First-principles data

r2SCAN+rVV10 gives the reaction AsH3(g) → AsH2* + H* (dissociative adsorption) at the two atoms of one dimer (bare Si and bare Si) on otherwise H-terminated Si(001)-(2×1) (cell cross-section 2.36 nm² parallel to the surface) (remark: this method missed its lab check on barriers) an activation barrier (from the adsorbed state) of 0.47 eV, a transition-state energy (relative to the separated reactants) of -0.34 eV and a reverse barrier of 2.30 eV.
HSE06-D3(BJ)//r2SCAN+rVV10 predicts that the etch step (*O)4Si + H2O(g) → (*O)3Si(OH) + *OH (H2O breaking the Si-O back bond) on bare α-quartz SiO2(0001), closed by siloxane bridges (computational cell spanning 1.44 nm² in the surface plane) (remark: r2SCAN+rVV10 missed its lab check on barriers; a higher saddle may lie on the way) has an activation barrier (from the adsorbed state) of 2.53 eV, a transition-state energy (relative to the separated reactants) of 2.35 eV and a reverse barrier (from an intermediate) of 0.60 eV.
HSE06-D3(BJ)//r2SCAN+rVV10 predicts that the reaction Si2H6(g) → Si2H5* + H* (dissociative adsorption) at the two atoms of one dimer (bare Ge and bare Ge) on clean silicon (001) surface with a 2×1 reconstruction (cell cross-section 2.36 nm² parallel to the surface) (remark: r2SCAN+rVV10 missed its lab check on barriers) has an activation barrier (from the adsorbed state) of 0.62 eV, a transition-state energy (relative to the separated reactants) of -0.19 eV, a reverse barrier of 1.89 eV and an overall barrier (largest rise from any state to a later one) of 0.62 eV.